Y4Si12O5 (P-3m1)
functional: r2SCAN
E_f: -1.57 eV/atom

GaCsSb3As (Pnma)
functional: r²SCAN+rVV10
E_f: -0.37 eV/atom